Crystal; Symmetry; Theory; Atomic volume [Å^3/atom]
LiTiAs (lithium titanium arsenide); Pnma; r2SCAN; 15
Na5Li3Nb8O24; R3; r2SCAN; 12